neutral aqueous hydrolysis of Si(OH)F₂–OSiH₃ (a cluster mimicking SiO₂) at the Si–O bond, 4 further explicit waters, in pure water, associative path by LC-ωPBE-D3(BJ)/SMD//B3LYP-D4 (remark: this method missed its lab check) -> free energy of adduct intermediate IM3 with respect to the isolated reactants at 25 °C 40.6 kJ/mol, G(product complex) − G(separated reactants) at 25 °C 20.6 kJ/mol
monoclinic Ga₂O₃, C–vacancy complex (C_O–V_O), on the O site with 4 Ga neighbours at a mean 2.01 Å and the O site with 3 Ga neighbours at a mean 1.87 Å, net spin 1 μB at charge -1 and 0 μB at charge -2, in a metastable form at charge -1 by HISS (remark: one charge is never the lowest (negative U); such values missed their lab check) -> classical (Franck-Condon) emission energy for radiative electron capture at charge -1 0.18 eV, vertical optical transition energy for electron ionization at q = -2 2.83 eV
tetragonal (P42/nmc) Hf0.5Zr0.5O2, clamped to the polar phase's (011) plane at -1% biaxial strain, in its own lowest orientation, one quasi-random Hf16Zr16O64 cell by r²SCAN+rVV10 (remark: this method missed its lab check) -> relative energy with respect to the ferroelectric Pca2_1 film 50.2 meV per formula unit
Ni(dmap) adsorbed on Al/Ni-terminated NiAl(110) precovered with 5.3 Al(CH3) per nm², 0.94 nm² cell, dmap: 1-dimethylamino-2-propoxide by r²SCAN+rVV10//rev-vdW-DF2 (remark: the same calculation in rev-vdW-DF2 missed its lab check on clean surfaces) -> ΔEf (vs. Ni(s), CH₄(g), H₂O(g), NH₃(g), H₂(g)) 4.56 eV, change in adsorbate binding energy from the clean surface (positive = weakened, negative = strengthened) 0.61 eV
TiSi (Pnma), substitutional Y impurity at the Ti site (Y_Ti), rich limits set by the pure elements or spontaneous vacancies, ignoring other compounds by optB86b-vdW on r²SCAN geometries (remark: not checked against measurements) -> Y impurity formation energy in the Ti-rich limit, referenced to bulk Y 1.00 eV, Y impurity formation energy in the Si-rich limit, referenced to bulk Y -0.54 eV
a (001) superlattice of perovskite SrTiO3 and CaTiO3, 3 and 1 cation planes in turn, stress-free, space group Pmc21, pseudocubic axes a ≤ b by LDA (remark: not checked against measurements; the cell is polar, so this may be a frozen ferroelectric's response; omits the quantum motion that keeps real SrTiO3 non-polar) -> ionic dipole moment per unit volume from formal charges 8.5 μC cm⁻²
amorphous ternary oxide containing gallium and zinc in a mole ratio of 2 to 1, O atom (bonded to 2 Ga and 1 Zn at 1.83 to 1.91 Å), defect-free, quenched sample 6 by LAK on r²SCAN geometries (remark: such values missed their lab check; a learned potential made the glass) -> oxygen-17 quadrupolar coupling C_Q 5.08 MHz
hydroxylated (1̄11) face of monoclinic-phase HfO₂ bearing 2.3 terminal and 2.3 bridging OH groups per square nanometer, C atom (bonded to O and S, and to O of the surface) of intact adsorbed COS, coverage 0.76 per nm² by r²SCAN ΔSCF on r²SCAN+rVV10 geometries (remark: not checked against measurements; at best metastable, as a reacted form is lower) -> initial-state part of the C 1s BE shift, referenced to C bonded to O and S in gaseous COS 0.55 eV
Al₀.₇₅Sc₀.₂₅N:Zr with compensating cation vacancies, layered hexagonal with the layers fixed flat, cation-site fractions 6.25% Zr and 2.08% vacant, clamped to the wurtzite phase's (0001) plane at -3% biaxial strain, one quasi-random Al32Sc12Zr3N48 cell by HSE06 on r²SCAN+rVV10 geometries (remark: not checked against measurements) -> ΔEv (Ev minus that of the wurtzite film, anion-referenced) 0.39 eV, lowest unoccupied level with respect to that of the wurtzite film, using the anions for alignment -0.16 eV
cubic Sc2O3 (Ia-3), Y migration by the vacancy mechanism, path: the lowest for long-range travel along one line, on Sc's site, paired with a vacancy of Sc, charge -3 by PBEsol (remark: a rival form or path lies close; not checked against measurements) -> lowest eigenvalue of the saddle-point elastic dipole tensor relative to the orientation-averaged ground state (positive for lattice expansion) -9.8 eV, intermediate principal value of the saddle-point elastic dipole tensor relative to the orientation-averaged ground state (positive = expansive) 0.5 eV, max. principal value of the migration dipole tensor, transition state minus orientational average of the ground state (> 0 for expansion) 11.1 eV
isolated slab with 6 metal-atom layers built from bulk P21/c ZrO₂ in the (001) orientation, 2×1 cell, bare, doped with 1 Ce for Zr per 54 Å² cell, dopants in the middle layers by r²SCAN+rVV10 (remark: not checked against measurements) -> mean change on doping in the bond vectors of cation layer 1, counted from the surface, mean of both faces 0.08 Å, mean change on doping in the bond vectors of cation layer 2, counted from the surface, mean of both faces 0.12 Å, mean change on doping in the bond vectors of cation layer 3, counted from the surface, mean of both faces 0.14 Å
gas-phase reaction MoOCl₂F₂ + HF → MoOClF₃ + HCl by CCSD(T)//ωB97X-D3(BJ) (remark: the same calculation in ωB97M-V missed its lab check on activation energies; its basis overbinds saddles with such heavy atoms, so the barrier is probably too low) -> enthalpy of activation at 298 K (singlet pathway, from separated reactants) 23.5 kJ/mol